{"compound": "Si–O bond scission in Si(OSiH3)(OH)2-OSiH3, a molecular model of SiO2, via acidic hydrolysis with H3O⁺ in water", "system": "1 M etchant, 2 more waters treated explicitly, associative channel", "method": "ωB97M-V/SMD//B3LYP-D4", "remark": "this method missed its lab check; probably too high, as the hydronium must stay beside the bond", "G(reactant complex) − G(separated reactants) at 25 °C [kJ/mol]": 25.7, "ΔG_TS1 referenced to the separate reactants (Si–O bond making and H transfer, T = 25 °C) [kJ/mol]": 80.9, "G_rel of the intermediate (adduct, 25 °C, separated reactants as reference) [kJ/mol]": 72.4, "free energy of the second transition state (Si–O bond breaking and hydrogen transfer) with respect to the isolated reactants at 25 °C [kJ/mol]": 82.8, "Gibbs free energy change from the separated reactants to the product complex at 25 °C [kJ/mol]": 47.0}
{"compound": "(0001) surface of GaN with an F : top-Ga ratio of 3 : 4", "system": "etch step *GaF2 + HF(g) → *GaF2-F + H (on 1 N) (HF splitting its H-F bond), in-plane supercell area: 1.05 nm2", "method": "rev-vdW-DF2//r2SCAN+rVV10", "remark": "not checked against measurements; the polar slab has an unscreened field", "binding energy of the reactant on the surface before reaction (negative if bound) [eV]": -1.03}
{"compound": "NH2/OH/NH-terminated a-Si2N2O (1.7, 3.4 and 3.4 groups/nm², respectively)", "system": "etch step (*NH)2(*O)Si(OH) + HF(g) + H2O(g) → (*NH)2SiF(OH) + *OH + H2O(g) (HF breaking the Si-O back bond, with H2O as the proton's relay), fourfold-coordinated Si, initially 1.62/1.66 Å from its O neighbors and 1.70/1.73 Å from its N neighbors, 1.66 Å bond dissociates, 1.18 nm² simulation cell", "method": "r2SCAN+rVV10", "remark": "one patch of a glass that a learned potential made; one site of one small amorphous model; the surface is metastable, as it has a lower form", "Si-F distance at the transition state (a bond that the reaction forms) [Å]": 1.75, "transition-state O-H distance, shorter of the two bonds made [Å]": 0.99, "O-H bond length at the saddle point, longer of two new bonds [Å]": 1.29, "scissile F–H bond length in the transition structure [Å]": 1.61, "scissile O–H bond length in the transition structure [Å]": 1.18, "scissile Si–O bond length in the transition structure [Å]": 1.86}
{"compound": "reaction SiH3N(CH3)2* → SiH2N(CH3)2* + H* on Si-terminated IrSi(011) (axes b < a < c) precovered with 2.5 CH2CHCH2 per nm²", "system": "periodic surface cell of 1.57 square nanometres", "method": "harmonic transition-state theory on RPBE//rev-vdW-DF2", "remark": "the layer rearranges into a higher form than its reference, and a lower one may exist; it may split as it lands; may be too fast, as any rise to the separated fragments isn't counted; the reactant is unbound in this method, so this means little", "log10 k_fwd (s⁻¹) at 200 °C": 10.5, "log10 k_fwd (s⁻¹) at 300 °C": 10.8, "log10 k_fwd (s⁻¹) at 400 °C": 11.0}